Relaxed structures from a DFT study of these cases:
- a C dangling bond (backed by three Si) with added OH near the interface of Al2O3 on 4H-SiC(0001)
- a C dangling bond (backed by three Si) near the interface of Al2O3 on 4H-SiC(0001)

They can include metastable forms and reference structures, such as a clean host or a free molecule. Learned potentials proposed many of the starting structures, and made any amorphous part.

A periodic cell (Al50C75H4O82Si75), relaxed in HSE06:
286
Lattice="11.0974 0 0 -0.4268 11.0892 0 0.2194 0.2714 24.2736" pbc="T T T"
C 8.204 0.849 0.131
C 10.345 3.203 0.19
C 7.344 3.81 0.16
C 4.33 4.524 0.186
C 6.509 6.728 0.211
C 0.48 8.3 0.196
C 5.619 9.705 0.246
C 0.058 0.183 0.287
C 5.21 1.599 0.344
C 1.335 5.332 0.342
C 3.496 7.643 0.344
C 8.706 8.962 0.268
C 2.637 10.59 0.337
C 2.255 2.434 0.371
C 9.524 6.048 0.479
Si 6.519 0.338 0.829
Si 0.484 1.942 0.843
Si 8.644 2.588 0.767
Si 4.773 6.276 0.793
Si 6.919 8.48 0.816
Si 5.645 3.348 0.855
Si 7.752 5.507 0.894
Si 1.748 7.109 0.853
Si 0.905 10.003 0.874
Si 9.027 10.75 0.878
Si 3.524 1.176 1.023
Si 2.673 4.149 0.996
Si 9.968 7.799 1.016
Si 3.96 9.323 0.98
Si 10.778 4.795 1.097
C 6.502 0.378 2.747
C 8.635 2.598 2.708
C 4.771 6.306 2.721
C 6.936 8.504 2.731
C 0.523 1.885 2.756
C 5.645 3.353 2.756
C 2.655 4.11 2.847
C 7.774 5.544 2.777
C 1.793 7.055 2.767
C 3.926 9.303 2.837
C 0.942 10.011 2.772
C 9.043 10.729 2.771
C 3.509 1.152 2.858
C 10.77 4.816 2.91
C 9.924 7.781 2.859
Si 1.786 0.643 3.416
Si 9.903 1.375 3.38
Si 6.931 2.107 3.367
Si 3.95 2.878 3.445
Si 9.037 4.305 3.426
Si 6.055 5.076 3.393
Si 3.08 5.842 3.421
Si 8.196 7.278 3.41
Si 5.216 8.03 3.381
Si 2.219 8.78 3.422
Si 10.334 9.521 3.427
Si 7.342 10.234 3.391
Si 4.379 11.004 3.444
Si 0.956 3.579 3.467
Si 0.11 6.559 3.469
C 1.792 0.631 5.304
C 9.905 1.375 5.283
C 6.92 2.111 5.272
C 3.938 2.86 5.324
C 0.952 3.579 5.339
C 9.044 4.32 5.31
C 6.056 5.076 5.288
C 3.077 5.821 5.312
C 0.1 6.548 5.34
C 8.195 7.281 5.297
C 5.21 8.024 5.284
C 2.219 8.765 5.313
C 10.335 9.512 5.308
C 7.342 10.235 5.285
C 4.362 10.991 5.321
Si 6.498 0.385 5.913
Si 3.501 1.127 5.93
Si 0.514 1.853 5.934
Si 8.618 2.597 5.917
Si 5.65 3.349 5.919
Si 2.657 4.091 5.943
Si 10.76 4.815 5.939
Si 7.766 5.559 5.921
Si 4.783 6.307 5.93
Si 9.903 7.782 5.926
Si 6.914 8.514 5.917
Si 3.932 9.259 5.93
Si 0.942 9.995 5.934
Si 9.049 10.738 5.913
Si 1.803 7.044 5.958
C 6.49 0.381 7.79
C 3.496 1.118 7.811
C 0.517 1.845 7.814
C 8.613 2.595 7.801
C 5.646 3.348 7.804
C 2.653 4.082 7.825
C 10.758 4.81 7.818
C 7.771 5.559 7.8
C 4.779 6.301 7.817
C 1.8 7.031 7.841
C 9.899 7.776 7.799
C 6.909 8.511 7.796
C 3.928 9.257 7.823
C 0.943 9.981 7.813
C 9.049 10.732 7.796
Si 0.092 0.113 8.44
Si 8.188 0.865 8.418
Si 5.212 1.616 8.411
Si 2.226 2.353 8.439
Si 10.325 3.075 8.419
Si 7.348 3.847 8.445
Si 4.363 4.574 8.445
Si 9.476 6.054 8.438
Si 6.492 6.785 8.441
Si 0.504 8.258 8.449
Si 8.613 9.002 8.427
Si 5.643 9.748 8.444
Si 1.366 5.301 8.464
Si 3.507 7.538 8.473
Si 2.638 10.483 8.46
C 8.178 0.856 10.305
C 5.208 1.62 10.279
C 2.23 2.354 10.34
C 10.316 3.051 10.289
C 4.362 4.562 10.345
C 9.484 6.053 10.31
C 6.491 6.775 10.312
C 0.494 8.238 10.332
C 8.603 8.999 10.299
C 5.648 9.755 10.336
C 10.763 11.181 10.329
C 7.354 3.853 10.358
C 1.36 5.281 10.37
C 3.499 7.548 10.377
C 2.623 10.487 10.366
Si 6.473 0.395 10.931
Si 3.51 1.126 10.921
Si 0.511 1.83 10.893
Si 8.61 2.569 10.864
Si 5.654 3.331 10.917
Si 2.655 4.072 10.94
Si 10.717 4.779 10.94
Si 1.776 7.017 10.949
Si 9.872 7.773 10.941
Si 9.034 10.709 10.892
Si 7.798 5.601 11.002
Si 4.796 6.303 10.951
Si 6.901 8.491 10.972
Si 3.95 9.292 10.977
Si 0.922 9.931 10.998
H 0.546 1.797 12.367
H 4.792 6.263 12.438
O 8.511 2.473 12.53
O 10.573 4.617 12.517
O 9.075 10.73 12.531
O 6.342 0.578 12.589
O 3.659 1.223 12.592
O 5.651 3.209 12.597
O 2.808 4.022 12.628
O 7.94 5.748 12.623
O 1.767 6.98 12.581
O 9.707 7.894 12.594
O 6.907 8.336 12.566
O 4.012 9.533 12.579
O 0.831 9.683 12.645
Al 4.082 2.858 13.499
Al 8.052 7.386 13.51
Al 4.415 11.03 13.461
Al 6.965 2.241 13.63
Al 9.406 3.926 13.633
Al 10.066 9.359 13.692
Al 9.568 0.926 13.812
Al 1.781 8.325 13.774
Al 2.54 5.181 14.055
O 10.357 2.474 14.168
O 7.741 3.659 14.543
O 10.405 10.974 14.498
O 7.955 0.949 14.618
O 5.036 1.718 14.572
O 8.587 8.865 14.609
O 2.569 9.841 14.62
O 2.731 6.846 14.738
O 3.935 4.2 14.759
O 0.285 8.574 14.801
Al 1.023 10.82 14.919
O 1.978 1.415 15
O 1.25 4.315 15.025
O 9.776 5.081 14.989
O 5.088 10.415 15.143
Al 0.699 2.572 15.155
O 7.636 6.711 15.188
Al 8.017 5.032 15.63
Al 6.647 11.111 15.793
Al 0.089 5.288 15.995
Al 3.723 9.452 15.992
Al 4.647 1.178 16.233
Al 8.045 8.288 16.182
Al 4.397 4.184 16.454
Al 2.756 6.985 16.494
O 0.884 6.698 16.632
Al 0.269 8.406 16.64
O 10.913 2.176 16.71
O 4.446 7.874 16.719
O 0.486 10.411 16.667
O 6.15 4.211 16.791
O 2.204 8.667 16.848
O 6.318 1.275 16.886
O 7.329 9.931 16.899
O 3.402 10.902 17.038
O 3.931 2.565 17.134
O 3.215 5.345 17.218
O 9.566 8.135 17.205
O 8.905 4.961 17.252
Al 0.188 0.7 17.594
O 0.322 4.504 17.634
O 7.164 7.372 17.602
Al 6.801 2.814 17.705
Al 10.007 3.401 17.796
Al 1.865 10.162 17.894
O 8.48 2.504 18.129
Al 5.526 7.698 18.102
Al 8.604 6.47 18.157
O 1.786 0.801 18.436
Al 1.871 4.963 18.372
Al 3.152 1.913 18.598
O 9.564 11.063 18.554
O 0.461 8.85 18.674
Al 7.07 10.179 18.694
O 5.471 9.358 18.851
Al 9.814 8.899 19.102
O 2.292 3.379 19.212
O 10.563 2.544 19.335
O 6.048 3.308 19.345
O 2.696 9.576 19.325
O 5.143 6.43 19.427
O 4.484 1.034 19.518
Al 9.125 1.316 19.452
O 7.784 5.496 19.494
O 1.872 6.269 19.544
O 9.726 6.99 19.455
O 7.298 0.679 19.555
O 8.081 9.111 19.642
Al 4.212 10.326 19.633
Al 6.194 5.005 19.849
Al 1.544 8.106 19.946
Al 0.908 2.874 20.25
Al 5.894 1.89 20.449
Al 8.968 5.992 20.674
O 10.114 9.489 20.94
Al 4.303 6.912 20.964
O 1.534 1.442 21.134
O 2.951 7.951 21.081
O 9.637 0.903 21.166
O 0.633 4.334 21.192
Al 1.677 5.864 21.406
O 0.551 7.305 21.406
O 4.427 10.206 21.39
Al 8.431 9.081 21.457
Al -0.181 11.153 21.514
O 4.485 2.539 21.61
O 3.517 5.41 21.569
O 9.129 4.528 21.732
O 6.362 5.026 21.719
O 8.225 7.208 21.741
O 1.21 9.829 21.707
O 7.215 2.195 21.769
O 5.64 7.769 21.784
O 7.177 10.222 22.033
Al 3.032 1.531 22.146
Al 2.889 9.494 22.123
Al 8.314 0.802 22.39
Al 7.605 3.828 22.447
Al 0.041 8.636 22.506
Al 4.067 4.08 22.628
Al 6.731 6.666 22.564
Al 5.578 9.484 22.584
Al 10.756 4.5 22.727
H 9.285 6.714 22.838
O 9.329 9.041 23.136
O 2.886 11.138 23.135
O 11.142 0.427 23.172
O 2.7 2.91 23.199
O 1.314 5.368 23.197
O 10.016 6.255 23.312
O 3.793 8.515 23.294
H 5.397 1.838 23.526

A periodic cell (Al50C75H4O82Si75), relaxed in HSE06:
286
Lattice="11.0974 0 0 -0.4268 11.0892 0 0.2194 0.2714 24.2736" pbc="T T T"
C 8.198 0.829 0.117
C 10.344 3.161 0.181
C 7.339 3.791 0.162
C 4.318 4.501 0.187
C 6.497 6.71 0.211
C 0.478 8.298 0.204
C 5.615 9.688 0.25
C 0.067 0.095 0.253
C 5.203 1.578 0.342
C 1.335 5.312 0.347
C 8.679 8.937 0.269
C 2.622 10.573 0.348
C 2.246 2.411 0.371
C 9.532 6.016 0.434
C 3.487 7.622 0.351
Si 6.513 0.317 0.83
Si 0.48 1.888 0.799
Si 8.634 2.567 0.762
Si 4.767 6.253 0.787
Si 6.905 8.454 0.823
Si 5.638 3.328 0.851
Si 7.752 5.495 0.866
Si 1.742 7.091 0.854
Si 0.913 9.971 0.928
Si 9.013 10.718 0.857
Si 3.52 1.157 1.025
Si 2.667 4.125 1.002
Si 9.952 7.775 0.992
Si 3.953 9.302 0.976
Si 10.775 4.766 1.086
C 6.499 0.354 2.747
C 0.516 1.835 2.727
C 8.631 2.57 2.704
C 4.765 6.28 2.718
C 6.93 8.478 2.735
C 5.641 3.326 2.754
C 2.651 4.078 2.85
C 7.777 5.519 2.759
C 1.789 7.027 2.768
C 9.919 7.745 2.841
C 3.923 9.279 2.838
C 0.945 9.976 2.803
C 9.044 10.702 2.754
C 3.506 1.125 2.86
C 10.767 4.781 2.901
Si 1.784 0.613 3.421
Si 9.898 1.345 3.373
Si 6.927 2.082 3.367
Si 3.948 2.851 3.447
Si 9.033 4.277 3.419
Si 6.055 5.051 3.384
Si 3.076 5.811 3.42
Si 8.192 7.249 3.405
Si 5.21 8.004 3.381
Si 2.222 8.746 3.433
Si 10.327 9.486 3.424
Si 7.34 10.207 3.387
Si 4.377 10.977 3.446
Si 0.949 3.539 3.453
Si 0.105 6.525 3.462
C 1.787 0.604 5.308
C 9.901 1.345 5.279
C 6.915 2.082 5.273
C 3.935 2.832 5.326
C 0.945 3.544 5.33
C 9.038 4.29 5.306
C 6.054 5.048 5.283
C 3.072 5.791 5.311
C 0.094 6.517 5.335
C 8.19 7.252 5.295
C 5.205 7.995 5.285
C 2.217 8.733 5.321
C 10.327 9.481 5.307
C 7.339 10.208 5.283
C 4.358 10.962 5.324
Si 6.493 0.356 5.917
Si 3.498 1.1 5.933
Si 0.508 1.823 5.936
Si 8.612 2.568 5.918
Si 5.647 3.321 5.92
Si 2.65 4.059 5.94
Si 10.753 4.784 5.935
Si 7.762 5.53 5.921
Si 4.78 6.277 5.928
Si 9.897 7.751 5.926
Si 6.909 8.486 5.918
Si 3.929 9.229 5.934
Si 0.937 9.965 5.935
Si 9.042 10.71 5.915
Si 1.796 7.011 5.956
C 6.482 0.349 7.797
C 3.492 1.091 7.812
C 0.51 1.818 7.816
C 8.605 2.565 7.805
C 5.642 3.318 7.806
C 2.645 4.051 7.824
C 10.75 4.779 7.817
C 7.766 5.531 7.801
C 4.776 6.271 7.816
C 1.792 6.997 7.837
C 9.894 7.749 7.8
C 6.903 8.484 7.8
C 3.923 9.226 7.826
C 0.938 9.951 7.815
C 9.04 10.705 7.799
Si 8.177 0.836 8.43
Si 5.206 1.587 8.419
Si 2.22 2.323 8.444
Si 10.315 3.045 8.425
Si 4.357 4.543 8.443
Si 9.47 6.027 8.439
Si 6.487 6.756 8.447
Si 0.501 8.225 8.449
Si 8.607 8.975 8.43
Si -0.343 11.175 8.44
Si 7.343 3.82 8.451
Si 1.357 5.27 8.463
Si 3.498 7.502 8.466
Si 5.634 9.717 8.455
Si 2.636 10.457 8.458
C 8.157 0.825 10.323
C 5.199 1.593 10.29
C 2.222 2.324 10.348
C 10.301 3.022 10.297
C 4.354 4.533 10.34
C 9.479 6.031 10.311
C 6.487 6.748 10.322
C 0.497 8.205 10.335
C 8.598 8.974 10.304
C 10.756 11.154 10.326
C 7.348 3.83 10.368
C 1.349 5.248 10.37
C 3.486 7.503 10.366
C 5.63 9.717 10.353
C 2.626 10.462 10.361
Si 3.505 1.101 10.94
Si 0.5 1.803 10.898
Si 8.593 2.54 10.883
Si 5.644 3.305 10.92
Si 2.648 4.044 10.942
Si 10.705 4.753 10.941
Si 4.789 6.269 10.947
Si 9.873 7.752 10.946
Si 9.025 10.686 10.898
Si 6.446 0.357 10.963
Si 7.798 5.58 11.015
Si 1.772 6.974 10.958
Si 6.898 8.464 10.983
Si 3.927 9.237 10.966
Si 0.926 9.909 10.973
H 0.526 1.768 12.373
H 4.774 6.233 12.435
O 8.485 2.448 12.549
O 10.56 4.614 12.518
O 9.08 10.726 12.536
O 6.263 0.498 12.613
O 3.642 1.193 12.616
O 5.632 3.198 12.596
O 2.798 4.023 12.625
O 7.962 5.739 12.637
O 1.8 6.925 12.606
O 9.732 7.896 12.599
O 6.922 8.322 12.579
O 3.91 9.401 12.59
O 0.874 9.673 12.616
Al 4.058 2.882 13.525
Al 8.084 7.396 13.527
Al 4.312 10.928 13.48
Al 9.378 3.968 13.646
Al 6.917 2.252 13.678
Al 1.883 8.401 13.726
Al 10.109 9.39 13.683
Al 9.564 0.968 13.792
Al 2.536 5.293 13.995
O 10.342 2.521 14.179
O 10.436 11.028 14.461
O 7.952 0.968 14.616
O 5.068 1.812 14.607
O 7.726 3.687 14.556
O 8.652 8.867 14.62
O 2.642 9.995 14.601
O 3.92 4.282 14.747
O 2.79 6.955 14.734
O 0.374 8.672 14.779
Al 1.042 10.905 14.929
O 1.987 1.51 14.988
O 1.248 4.41 14.992
O 9.76 5.126 15.004
Al 0.699 2.66 15.141
O 7.63 6.75 15.204
O 5.101 10.439 15.151
Al 7.986 5.066 15.652
Al 6.65 11.143 15.797
Al 0.095 5.363 15.981
Al 3.742 9.525 16.028
Al 4.663 1.255 16.247
Al 8.086 8.322 16.201
Al 4.388 4.262 16.442
Al 2.772 7.06 16.494
O 0.897 6.776 16.609
Al 0.297 8.488 16.605
O 10.94 2.256 16.716
O 0.504 10.498 16.673
O 6.155 4.273 16.782
O 4.457 7.947 16.762
O 2.209 8.754 16.816
O 6.334 1.316 16.899
O 7.354 9.97 16.896
O 3.946 2.64 17.144
O 3.411 10.984 17.053
O 3.21 5.425 17.234
O 9.619 8.239 17.213
O 8.89 5.001 17.264
Al 0.202 0.781 17.609
O 0.32 4.592 17.628
O 7.202 7.406 17.632
Al 6.801 2.871 17.704
Al 10.01 3.476 17.791
Al 1.875 10.215 17.92
O 8.481 2.574 18.127
Al 5.559 7.755 18.126
Al 8.589 6.457 18.228
Al 1.853 5.069 18.395
O 1.8 0.857 18.474
Al 3.164 1.98 18.599
O 9.572 11.182 18.58
O 0.483 8.962 18.717
Al 7.118 10.248 18.691
O 5.527 9.419 18.867
Al 9.83 8.898 19.074
O 2.295 3.45 19.205
O 10.561 2.628 19.34
O 6.044 3.356 19.348
O 2.778 9.567 19.285
O 5.173 6.469 19.438
O 4.491 1.073 19.518
Al 9.118 1.417 19.459
O 9.741 7.027 19.477
O 7.322 0.741 19.568
O 7.831 5.499 19.558
O 1.794 6.361 19.589
O 8.126 9.173 19.623
Al 4.251 10.366 19.637
Al 6.222 5.045 19.875
Al 1.523 8.297 20.066
Al 0.914 2.96 20.234
Al 5.874 1.939 20.448
Al 9.009 6.051 20.77
Al 4.301 6.91 20.968
O 10.101 9.605 20.972
O 2.931 7.922 21.136
O 9.63 1.032 21.223
O 1.474 1.514 21.16
O 0.624 4.4 21.184
Al 1.663 5.96 21.423
O 4.426 10.226 21.401
Al 10.852 11.269 21.414
Al 8.421 9.086 21.451
O 1.298 9.799 21.458
O 4.451 2.544 21.606
O 3.508 5.412 21.554
O 0.469 7.377 21.578
O 9.12 4.492 21.733
O 6.357 5.051 21.736
O 8.146 7.284 21.664
O 7.166 2.217 21.783
O 5.601 7.784 21.815
O 7.163 10.246 22.009
Al 3.01 1.523 22.147
Al 2.906 9.496 22.127
Al 8.246 0.826 22.376
Al 7.591 3.85 22.45
Al 0.017 8.939 22.539
Al 4.034 4.088 22.623
Al 6.753 6.706 22.557
Al 5.58 9.491 22.585
Al 10.754 4.433 22.715
H 10.739 6.762 22.957
O 9.278 9.018 23.142
O -0.148 11.073 23.134
O 2.815 11.112 23.138
O 2.688 2.895 23.205
O 1.347 5.342 23.201
O 10.035 6.149 23.266
O 3.784 8.548 23.326
H 5.386 1.82 23.524

A periodic cell (Al50C75H4O82Si75, charge +2), relaxed in HSE06:
286
Lattice="11.0974 0 0 -0.4268 11.0892 0 0.2194 0.2714 24.2736" pbc="T T T"
C 8.184 0.795 0.113
C 0.063 0.059 0.228
C 10.321 3.107 0.17
C 7.33 3.765 0.157
C 4.282 4.495 0.191
C 6.529 6.675 0.215
C 0.503 8.319 0.211
C 5.611 9.66 0.234
C 5.196 1.563 0.335
C 1.242 5.352 0.316
C 9.626 6.012 0.346
C 3.496 7.609 0.341
C 8.679 8.907 0.26
C 2.623 10.567 0.331
C 2.22 2.399 0.35
Si 6.504 0.288 0.833
Si 0.467 1.837 0.802
Si 8.607 2.514 0.775
Si 4.773 6.235 0.808
Si 6.909 8.428 0.828
Si 5.626 3.3 0.869
Si 7.74 5.428 0.909
Si 1.755 7.12 0.887
Si 0.929 9.971 0.945
Si 9.009 10.688 0.857
Si 3.523 1.136 1.027
Si 9.988 7.77 0.982
Si 3.958 9.29 0.983
Si 2.687 4.05 1.053
Si 10.752 4.626 1.133
C 6.489 0.328 2.742
C 0.505 1.807 2.722
C 8.619 2.54 2.704
C 4.762 6.258 2.721
C 6.925 8.453 2.731
C 9.04 10.676 2.747
C 5.63 3.306 2.757
C 7.778 5.49 2.77
C 1.782 7.007 2.775
C 9.917 7.717 2.828
C 3.917 9.257 2.835
C 0.942 9.961 2.807
C 3.495 1.107 2.856
C 2.63 4.06 2.864
C 10.751 4.748 2.914
Si 1.778 0.59 3.437
Si 9.887 1.313 3.384
Si 6.916 2.05 3.381
Si 9.014 4.238 3.449
Si 6.044 5.027 3.403
Si 3.072 5.799 3.438
Si 8.19 7.23 3.411
Si 5.207 7.985 3.393
Si 2.216 8.731 3.448
Si 10.322 9.462 3.429
Si 7.333 10.183 3.392
Si 3.946 2.82 3.466
Si 0.936 3.499 3.479
Si 0.095 6.505 3.47
Si 4.37 10.953 3.456
C 1.778 0.583 5.312
C 9.892 1.32 5.28
C 6.905 2.055 5.276
C 3.927 2.809 5.329
C 0.935 3.518 5.337
C 9.027 4.262 5.317
C 6.048 5.024 5.286
C 3.065 5.767 5.314
C 0.084 6.49 5.333
C 8.184 7.228 5.293
C 5.197 7.972 5.285
C 2.208 8.71 5.322
C 10.318 9.456 5.305
C 7.33 10.184 5.281
C 4.348 10.939 5.324
Si 6.483 0.329 5.93
Si 3.488 1.075 5.945
Si 8.602 2.538 5.934
Si 5.641 3.297 5.933
Si 10.742 4.759 5.95
Si 7.753 5.509 5.934
Si 4.774 6.256 5.939
Si 9.889 7.728 5.935
Si 6.902 8.462 5.927
Si 3.921 9.206 5.944
Si 0.927 9.941 5.944
Si 9.032 10.684 5.924
Si 0.497 1.797 5.951
Si 2.642 4.036 5.954
Si 1.786 6.988 5.963
C 6.47 0.321 7.803
C 3.483 1.069 7.815
C 0.499 1.795 7.821
C 8.594 2.538 7.811
C 5.634 3.293 7.809
C 2.636 4.025 7.826
C 10.739 4.755 7.821
C 7.757 5.508 7.805
C 4.769 6.246 7.816
C 1.78 6.972 7.834
C 9.886 7.726 7.802
C 6.893 8.459 7.805
C 3.912 9.2 7.826
C 0.928 9.929 7.817
C 9.029 10.682 7.801
Si 8.163 0.81 8.444
Si 5.197 1.562 8.43
Si 10.303 3.021 8.436
Si 4.349 4.519 8.448
Si 9.461 6.006 8.446
Si 8.598 8.953 8.438
Si 10.742 11.153 8.444
Si 2.21 2.297 8.454
Si 7.335 3.798 8.46
Si 1.348 5.245 8.466
Si 6.48 6.733 8.457
Si 3.486 7.474 8.465
Si 0.492 8.201 8.454
Si 5.62 9.688 8.466
Si 2.629 10.435 8.462
C 8.137 0.8 10.335
C 5.19 1.57 10.296
C 10.287 2.999 10.304
C 4.345 4.508 10.336
C 9.472 6.013 10.313
C 6.479 6.723 10.331
C 0.493 8.182 10.337
C 8.588 8.954 10.308
C 10.743 11.134 10.323
C 2.211 2.298 10.354
C 7.34 3.811 10.37
C 1.339 5.22 10.363
C 3.472 7.465 10.354
C 5.606 9.681 10.365
C 2.621 10.442 10.359
Si 0.488 1.78 10.904
Si 8.577 2.518 10.895
Si 5.638 3.283 10.92
Si 2.64 4.02 10.941
Si 10.699 4.732 10.94
Si 4.78 6.241 10.948
Si 9.868 7.735 10.95
Si 9.012 10.668 10.903
Si 6.422 0.321 10.979
Si 3.499 1.083 10.955
Si 7.795 5.559 11.025
Si 1.762 6.939 10.956
Si 6.889 8.44 10.992
Si 3.898 9.19 10.959
Si 0.918 9.895 10.959
H 0.507 1.742 12.379
H 4.757 6.212 12.437
O 10.57 4.614 12.516
O 9.075 10.724 12.538
O 6.202 0.411 12.617
O 3.635 1.172 12.633
O 8.466 2.444 12.561
O 5.628 3.192 12.591
O 2.791 4.016 12.618
O 7.982 5.72 12.647
O 1.813 6.886 12.609
O 9.741 7.896 12.6
O 6.922 8.305 12.588
O 3.799 9.296 12.601
O 0.883 9.682 12.6
Al 4.052 2.904 13.532
Al 8.105 7.403 13.53
Al 4.255 10.855 13.47
Al 9.365 4.006 13.64
Al 6.895 2.299 13.723
Al 1.967 8.445 13.668
Al 10.132 9.414 13.666
Al 9.553 0.999 13.776
Al 2.531 5.354 13.942
O 10.326 2.555 14.185
O 10.441 11.064 14.44
O 7.942 0.994 14.61
O 5.108 1.91 14.636
O 7.723 3.719 14.572
O 8.691 8.877 14.62
O 2.68 10.073 14.59
O 3.912 4.337 14.727
O 2.829 7.016 14.709
O 0.428 8.728 14.753
Al 1.047 10.944 14.894
O 1.991 1.553 14.982
O 1.251 4.457 14.965
O 9.752 5.179 14.99
Al 0.698 2.704 15.12
O 5.107 10.463 15.144
O 7.62 6.785 15.21
Al 7.984 5.105 15.644
Al 6.649 11.168 15.789
Al 0.103 5.409 15.941
Al 3.763 9.566 16.026
Al 4.671 1.308 16.238
Al 8.094 8.352 16.188
Al 4.383 4.307 16.416
Al 2.791 7.103 16.459
O 0.918 6.814 16.592
Al 0.32 8.527 16.558
O 10.944 2.298 16.717
O 0.509 10.54 16.655
O 6.143 4.321 16.792
O 4.466 7.988 16.767
O 2.223 8.801 16.799
O 6.336 1.337 16.909
O 7.376 10.003 16.89
O 3.428 11.032 17.048
O 3.947 2.688 17.145
O 3.213 5.475 17.229
O 9.635 8.25 17.215
O 8.88 5.023 17.256
Al 0.203 0.816 17.585
O 0.305 4.638 17.599
O 7.212 7.444 17.636
Al 6.797 2.906 17.676
Al 10.001 3.517 17.767
Al 1.9 10.292 17.863
O 8.471 2.607 18.117
Al 5.569 7.784 18.119
Al 8.6 6.487 18.198
Al 1.83 5.125 18.344
O 1.804 0.902 18.465
Al 3.16 2.035 18.588
O 9.588 11.248 18.603
O 0.497 9.01 18.7
Al 7.15 10.273 18.68
O 5.561 9.442 18.875
Al 9.852 8.886 19.046
O 2.281 3.511 19.206
O 2.829 9.603 19.223
O 6.038 3.367 19.342
Al 9.107 1.48 19.444
O 10.531 2.716 19.363
O 5.153 6.488 19.443
O 4.48 1.098 19.529
O 7.8 5.531 19.524
O 9.752 7.027 19.483
O 7.321 0.76 19.582
O 1.718 6.42 19.565
O 8.162 9.191 19.616
Al 4.291 10.404 19.619
Al 6.2 5.057 19.833
Al 1.66 8.401 19.91
Al 0.904 3.012 20.224
Al 5.877 1.949 20.423
Al 8.966 6.041 20.726
Al 4.318 6.905 20.988
O 10.114 9.643 20.992
O 2.892 7.864 21.11
O 9.6 1.091 21.237
O 1.438 1.537 21.154
O 0.633 4.437 21.241
Al 11.207 0.245 21.376
Al 1.685 5.995 21.356
Al 8.438 9.087 21.434
O 1.33 9.71 21.411
O 4.418 10.188 21.389
O 4.43 2.55 21.61
O 3.471 5.419 21.582
O 9.076 4.483 21.697
O 6.328 5.059 21.726
O 8.171 7.276 21.674
O 7.127 2.216 21.797
O 0.392 7.314 21.758
O 5.616 7.782 21.827
O 7.172 10.242 21.997
Al 2.987 1.518 22.127
Al 2.913 9.461 22.128
Al 8.214 0.831 22.364
Al 7.548 3.847 22.431
H 10.901 6.862 22.425
Al 4.034 4.072 22.609
Al 6.77 6.7 22.553
Al 0.02 9.053 22.575
Al 5.602 9.494 22.559
Al 10.65 4.398 22.697
O 9.282 9.017 23.143
O -0.111 11.031 23.1
O 2.801 11.094 23.122
O 2.661 2.896 23.202
O 1.291 5.386 23.287
O 10.034 6.056 23.311
O 3.753 8.461 23.301
H 5.381 1.809 23.516
